transition-state theory on optB88-vdW//r2SCAN+rVV10 predicts that the reaction O-H* + Hf(OtBu)4 → O-Hf(OtBu)3* + tBuOH (Hf(OtBu)4 = tetrakis(tert-butoxo)hafnium) at a full inhibitor layer of aniline (bound by aniline + OH* → C6H6N* + H2O; 4.2 per nm²), less one molecule per cell, on a-HfO₂ (6.7 OH/nm²) (1.19 nm² cell, gas at 10 Pa) (remark: not checked against measurements; a surface atom is drawn up, over an unknown barrier; an unconfirmed saddle; crowded by its periodic images; one patch of a glass that a learned potential made; with estimated vibrations) has an Arrhenius activation energy for reaction from the adsorbed state (250 °C) of 1.33 eV and a log10 of the first-order rate constant for reaction of the adsorbed species, in s⁻¹, at 250 °C of -1.9.
transition-state theory on r2SCAN+rVV10 gives the reaction [C2H3O2]* + Hf(MeCp)2Me2 → Me* + [C2H3O2]Hf(MeCp)2Me (Hf(MeCp)2Me2 = dimethylbis(methylcyclopentadienyl)hafnium) at a full inhibitor layer of acetic acid (bound by AcOH + NH2* → C2H3O2* + NH3; 4.3 per nm²) on amorphous Si3N4 with 4.3 NH2 and 4.3 NH per nm² (1.16 nm² cell, gas at 10 Pa) (remark: not checked against measurements; an unconfirmed saddle; its edge-sharing tetrahedra may be unusually reactive; one patch of a glass that a learned potential made; the slab has a lower form; with estimated vibrations) an Arrhenius activation energy for reaction from the adsorbed state (250 °C) of 2.47 eV, a lg(A/s⁻¹) for the forward reaction of the adsorbed reactant, T = 250 °C of 11.3, a log10 of the first-order rate constant for reaction of the adsorbed species, in s⁻¹, at 250 °C of -12.5, a base-10 logarithm of the reverse rate coefficient in s⁻¹ at 250 °C of -17.8 and a log10 of the reaction probability per surface collision at 250 °C of -23.0.
transition-state theory on rev-vdW-DF2//r2SCAN+rVV10 gives the reaction [C2H5O]* + MoO2Cl2 → Cl* + [C2H5O]MoO2Cl at a full inhibitor layer of ethanol (bound by EtOH + OH* → C2H5O* + H2O; 5.4 per nm²), less one molecule per cell, on a-Al₂O₃ (7.2 OH/nm²) (1.11 nm² cell, gas at 10 Pa) (remark: not checked against measurements; one patch of a glass that a learned potential made; the slab has a lower form; with estimated vibrations) an Arrhenius activation energy for reaction from the adsorbed state (400 °C) of 0.53 eV, a log10 of the first-order rate constant for reaction of the adsorbed species, in s⁻¹, at 400 °C of 9.5, a base-10 logarithm of the reverse rate coefficient in s⁻¹ at 400 °C of 10.4 and a log10 of the reaction probability per surface collision at 400 °C of -2.8.
transition-state theory on optB88-vdW//r2SCAN+rVV10 predicts that the reaction Mo(PhEt)2 → C16H19Mo* + H* (by C-H scission; Mo(PhEt)2 = bis(ethylbenzene)molybdenum) at a full inhibitor layer of butanal (bound by butanal → C4H7O* + ½ H2; 4.0 per nm²) on clean W(110) (1.48 nm² cell, gas at 10 Pa) (remark: not checked against measurements; with estimated vibrations) has an Arrhenius activation energy for reaction from the adsorbed state (250 °C) of 1.96 eV, a log10 of the first-order rate constant for reaction of the adsorbed species, in s⁻¹, at 250 °C of -7.2, a base-10 logarithm of the reverse rate coefficient in s⁻¹ at 250 °C of 5.0 and a log10 of the reaction probability per surface collision at 250 °C of -16.9.
transition-state theory on HSE06-D3(BJ)//r2SCAN+rVV10 gives the reaction O-H* + SiH(NMe2)3 → O-SiH(NMe2)2* + HNMe2 (SiH(NMe2)3 = tris(dimethylamino)silane) at a full inhibitor layer of (dimethylamino)trimethylsilane (bound by SiMe3(NMe2) + H* → SiC3H9* + C2H7N; 2.8 per nm²) on a-SiO₂ (4.1 OH/nm²) (1.45 nm² cell, gas at 10 Pa) (remark: not checked against measurements; a higher saddle may lie on the way; an unconfirmed saddle; one patch of a glass that a learned potential made; the slab has a lower form; with estimated vibrations) an Arrhenius activation energy for reaction from the adsorbed state (250 °C) of 2.37 eV, a log10 of the first-order rate constant for reaction of the adsorbed species, in s⁻¹, at 250 °C of -11.9 and a log10 of the reaction probability per surface collision at 250 °C of -24.9.
transition-state theory on optB88-vdW//r2SCAN+rVV10 predicts that the reaction [O]* + MoCl5 → Cl* + [O]MoCl4 at a full inhibitor layer of CF3COOH (bound by CF3COOH → C2OF3* + O* + ½ H2; 3.9 per nm²) on clean Mo(110) (1.54 nm² cell, gas at 10 Pa) (remark: not checked against measurements; with estimated vibrations) has an Arrhenius activation energy for reaction from the adsorbed state (400 °C) of 0.63 eV, a log10 of the first-order rate constant for reaction of the adsorbed species, in s⁻¹, at 400 °C of 7.2, a base-10 logarithm of the reverse rate coefficient in s⁻¹ at 400 °C of 12.0 and a log10 of the reaction probability per surface collision at 400 °C of -4.5.
transition-state theory on r2SCAN+rVV10 gives the reaction AlHMe2 → C2H6Al* + H* (by C-H scission, on the surface's metal atoms; AlHMe2 = hydridodimethylaluminium) on bare TiN(100) (1.16 nm² cell, gas at 10 Pa) (remark: this method missed its lab check on sticking probabilities) an Arrhenius activation energy for reaction from the adsorbed state (250 °C) of 1.70 eV, a lg(A/s⁻¹) for the forward reaction of the adsorbed reactant, T = 250 °C of 12.5, a log10 of the first-order rate constant for reaction of the adsorbed species, in s⁻¹, at 250 °C of -4.0, a base-10 logarithm of the reverse rate coefficient in s⁻¹ at 250 °C of 5.7 and a log10 of the reaction probability per surface collision at 250 °C of -0.1.
transition-state theory on r2SCAN+rVV10 predicts that the reaction Hf(NEtMe)4 → C12H31HfN4* + H* (by C-H scission; Hf(NEtMe)4 = tetrakis(ethylmethylamido)hafnium) at a full inhibitor layer of butanal (bound by butanal → C4H7O* + ½ H2; 3.8 per nm²), less one molecule per cell, on clean Ru(0001) (1.57 nm² cell, gas at 10 Pa) (remark: not checked against measurements; the inhibitors move aside, over an unknown barrier; with estimated vibrations) has an Arrhenius activation energy for reaction from the adsorbed state (250 °C) of 0.71 eV, a lg(A/s⁻¹) for the forward reaction of the adsorbed reactant, T = 250 °C of 9.7, a log10 of the first-order rate constant for reaction of the adsorbed species, in s⁻¹, at 250 °C of 2.9, a base-10 logarithm of the reverse rate coefficient in s⁻¹ at 250 °C of 4.8 and a log10 of the reaction probability per surface collision at 250 °C of -6.9.
transition-state theory on rev-vdW-DF2//r2SCAN+rVV10 predicts that the reaction C2H3O2* + H2 → AcOH + H* at a full inhibitor layer of acetic acid (bound by AcOH + OH* → C2H3O2* + H2O; 5.7 per nm²) on wurtzite CoO(0001) with 5.7 bridging OH per nm² (a model of cobalt's native oxide) (1.40 nm² cell, gas at 10 Pa) (remark: r2SCAN+rVV10 missed its lab check on layers' densities and losses; a higher saddle may lie on the way; the saddle may be that of another motion; the top comes before the co-reactant splits; this method nearly closes the oxide's gap) has an Arrhenius activation energy for reaction from the adsorbed state (250 °C) of 0.90 eV, a log10 of the first-order rate constant for reaction of the adsorbed species, in s⁻¹, at 250 °C of 3.2, a base-10 logarithm of the reverse rate coefficient in s⁻¹ at 250 °C of 10.2 and a log10 of the reaction probability per surface collision at 250 °C of -12.0.
transition-state theory on r2SCAN+rVV10 predicts that the reaction RuO4 → RuO3* + O* at a full inhibitor layer of diethyl sulfide (bound by Et2S → C4H9S* + ½ H2; 2.7 per nm²), less one molecule per cell, on clean Cu(111) (1.48 nm² cell, gas at 10 Pa) (remark: not checked against measurements; with estimated vibrations) has an Arrhenius activation energy for reaction from the adsorbed state (250 °C) of 0.86 eV, a lg(A/s⁻¹) for the forward reaction of the adsorbed reactant, T = 250 °C of 13.2, a log10 of the first-order rate constant for reaction of the adsorbed species, in s⁻¹, at 250 °C of 4.9, a base-10 logarithm of the reverse rate coefficient in s⁻¹ at 250 °C of 10.0 and a log10 of the site-normalized forward reaction rate in s⁻¹ at 250 °C, treating the reaction as irreversible of 4.2.
transition-state theory on ωB97M-V//r2SCAN+rVV10 gives the reaction O-H* + HfCl4 → O-HfCl3* + HCl at a full inhibitor layer of aniline (bound by aniline + OH* → C6H6N* + H2O; 3.9 per nm²), less one molecule per cell, on a-Ta₂O₅ (4.7 OH/nm²) (1.27 nm² cell, gas at 10 Pa) (remark: not checked against measurements; one patch of a glass that a learned potential made; the slab has a lower form; with estimated vibrations) an Arrhenius activation energy for reaction from the adsorbed state (250 °C) of 1.01 eV, a log10 of the first-order rate constant for reaction of the adsorbed species, in s⁻¹, at 250 °C of 3.4, a base-10 logarithm of the reverse rate coefficient in s⁻¹ at 250 °C of 7.6 and a log10 of the reaction probability per surface collision at 250 °C of -1.8.